Computed values

Calculations on the neutral point defect O$_{i}$ in PdTe$_{2}$O$_{5}$ (space group C2/c) (32-atom simulation cell, with respect to the elemental phases) with r²SCAN yield a formation energy of 1.0 eV.

With GGA-PBEsol, we obtain for the neutral point defect V$_{Fe}$ in BiFe$_{2}$Ba$_{3}$O$_{9}$ (space group P$\bar{3}$m1) (30-atom simulation cell, with respect to the elemental phases) a formation energy of 5.2 eV.

Calculations on the neutral point defect V$_{Hf}$ in TaHfSSe$_{3}$ (space group P3m1) (24-atom simulation cell, with respect to the elemental phases) with SevenNet-0 (machine-learned potential) (remark: doubtful: it includes the strain energy of another functional's geometry) yield a formation energy of 5.5 eV.

With HSE, we obtain for a neutral Sb vacancy (site 1 of 4) in Ge2Sb4STe7 (space group Pm) (28-atom cell, from the pure elements) (remark: doubtful: it includes the strain energy of another functional's geometry) a formation energy of 1.1 eV.

Calculations on the neutral point defect Cl$_{Br}$ in WTl$_{2}$Cl$_{4}$Br$_{2}$ (space group C2/m) (36-atom simulation cell, with respect to the elemental phases) with PET-MAD-S 1.6 (machine-learned potential) yield a formation energy of -0.4 eV.

Calculations on the neutral point defect H$_{i}$ in CuPt$_{6}$Hf (space group P4/mmm) (32-atom simulation cell, with respect to the elemental phases) with SOGGA (remark: doubtful: it includes the strain energy of another functional's geometry) yield a formation energy of -0.1 eV.

With HSE, we obtain for the neutral point defect V$_{Co}$ in MnCoCaGe$_{2}$ (space group I$\bar{4}$m2) (25-atom simulation cell, with respect to the elemental phases) (remark: doubtful: it includes the strain energy of another functional's geometry) a formation energy of 1.2 eV.

With PET-OMat-S+D3(BJ) (machine-learned potential), we obtain for the neutral point defect V$_{I}$ (2-fold site) in AlBrI$_{2}$ (space group Cm) (36-atom simulation cell, with respect to the elemental phases) a formation energy of 3.3 eV.

With r²SCAN, we obtain for the neutral point defect V$_{Au}$ in AuCa$_{2}$Sr$_{2}$ (space group C2/m) (30-atom simulation cell, with respect to the elemental phases) a formation energy of 2.0 eV.

Calculations on a neutral Te-on-S antisite (site 6 of 6) in Hf3Zr2S6Te4 (space group P1) (30-atom cell, from the pure elements) with PET-OMat-S (machine-learned potential) (remark: doubtful: it includes the strain energy of another functional's geometry) yield a formation energy of 1.1 eV.

With r²SCAN, we obtain for a neutral Ga vacancy (site 3 of 6) in InGa6P3As4 (space group P1) (28-atom cell, from the pure elements) a formation energy of 3.9 eV.

With r²SCAN, we obtain for a neutral Zr-on-Nb antisite in ZrTi4NbN6 (space group P3m1) (48-atom cell, from the pure elements) (remark: doubtful: the cells may differ in a second way, such as a distortion that only some of them made, so their differences needn't come from the stated change) a formation energy of -1.5 eV.

With DFT-LDA, we obtain for the neutral point defect V$_{Al}$ (site 5 of 6) in Al$_{6}$Cu$_{2}$AgNi (space group Cm) (30-atom simulation cell, with respect to the elemental phases) (remark: doubtful: it includes the strain energy of another functional's geometry) a formation energy of 0.9 eV.

Calculations on the neutral point defect V$_{Au}$ (site 2 of 2) in Au$_{3}$Pd$_{12}$Mn (space group P4/mmm) (32-atom simulation cell, with respect to the elemental phases) with r²SCAN yield a formation energy of 1.5 eV.

Calculations on a neutral O interstitial in KAgCO3 (space group Pcca) (24-atom cell, from the pure elements) with r²SCAN yield a formation energy of 1.8 eV.

With HSE, we obtain for a neutral Ti vacancy (5-fold site) in Ti10Ge3Si3 (space group P-62m) (32-atom cell, from the pure elements) (remark: doubtful: it includes the strain energy of another functional's geometry) a formation energy of 3.6 eV.

With HSE, we obtain for neutral Se_Te (site 1 of 4) in Cd6 S1 Se1 Te4 (space group P3m1, #156) (36 atoms per supercell, pure elements as reference) (remark: doubtful: it includes the strain energy of another functional's geometry) a formation energy of -0.4 eV.

Calculations on the neutral point defect Mg$_{i}$ in Pb$_{3}$MgS$_{4}$ (space group C2/m) (48-atom simulation cell, with respect to the elemental phases) with r²SCAN (remark: doubtful) yield a formation energy of 0.9 eV.

With r²SCAN, we obtain for the neutral point defect V$_{Ti}$ (15-fold site) in CuTi$_{10}$Sb$_{5}$ (space group C2) (32-atom simulation cell, with respect to the elemental phases) a formation energy of 1.8 eV.

With TPSS, we obtain for the neutral point defect Sb$_{As}$ in Al$_{6}$P$_{3}$AsSb$_{2}$ (space group P3m1) (48-atom simulation cell, with respect to the elemental phases) (remark: doubtful: it includes the strain energy of another functional's geometry) a formation energy of 1.0 eV.

With SevenNet-0 (machine-learned potential), we obtain for the neutral point defect Ni$_{i}$ in Cr$_{2}$NiS$_{4}$ (space group Fd$\bar{3}$m) (28-atom simulation cell, with respect to the elemental phases) a formation energy of 0.3 eV.

With r²SCAN+rVV10, we obtain for the neutral point defect Ni$_{Br}$ in NiFrBr$_{3}$ (space group P6$_{3}$/mmc) (30-atom simulation cell, with respect to the elemental phases) (remark: doubtful: it includes the strain energy of another functional's geometry) a formation energy of 5.3 eV.

Calculations on the neutral point defect Mn$_{Pt}$ (next to 1 Mn and 11 Pt) in Pt$_{8}$Mn (space group I4/mmm) (Pt-rich limit, 27-atom supercell) with BEEF-vdW (remark: doubtful: it includes the strain energy of another functional's geometry) yield a formation energy of 0.4 eV.

With r²SCAN+SOC, we obtain for the neutral point defect Cu$_{Si}$ in Cu$_{3}$Ba$_{3}$Si$_{2}$ (space group R$\bar{3}$m) (32-atom simulation cell, with respect to the elemental phases) (remark: doubtful: it includes the strain energy of another functional's geometry) a formation energy of 1.8 eV.

With PET-OMat-S (machine-learned potential), we obtain for the neutral point defect Hf$_{Te}$ in NbHf$_{2}$Te$_{2}$ (space group I4/mmm) (25-atom simulation cell, with respect to the elemental phases) (remark: doubtful: it includes the strain energy of another functional's geometry) a formation energy of 2.9 eV.

Calculations on the neutral point defect Sr$_{i}$ in Gd$_{4}$Sr$_{3}$O$_{9}$ (space group R3) (32-atom simulation cell, with respect to the elemental phases) with r²SCAN yield a formation energy of 2.6 eV.

With SCAN, we obtain for a neutral W vacancy (site 2 of 2) in NbW3Si8 (space group P4/mmm) (48-atom cell, from the pure elements) (remark: doubtful: it includes the strain energy of another functional's geometry) a formation energy of 3.8 eV.

Calculations on the neutral point defect V$_{Nb}$ in NbAlMg$_{4}$O$_{8}$ (space group F$\bar{4}$3m) (56-atom simulation cell, with respect to the elemental phases) with GGA-PBEsol yield a formation energy of 18.1 eV.

Calculations on the neutral point defect V$_{Ir}$ (next to 10 Ir and 2 Nb) in Ir$_{8}$Nb (space group I4/mmm) (Nb-rich limit, 27-atom supercell) with HSE (remark: doubtful: it includes the strain energy of another functional's geometry) yield a formation energy of 2.4 eV.

With GGA-PBEsol, we obtain for a neutral Te vacancy in MgHgTe2 (space group P-4m2) (32-atom cell, from the pure elements) a formation energy of 2.1 eV.

Calculations on the neutral point defect V$_{I}$ in Ba$_{4}$Se$_{2}$IBr (space group P2/m) (32-atom simulation cell, with respect to the elemental phases) with PET-OMAD-S (machine-learned potential) yield a formation energy of 3.3 eV.

Calculations on the neutral point defect Cu$_{i}$ in InSc$_{3}$Y$_{4}$N$_{8}$ (space group R3m) (48-atom simulation cell, with respect to the elemental phases) with r²SCAN+SOC (remark: doubtful: it includes the strain energy of another functional's geometry) yield a formation energy of 4.1 eV.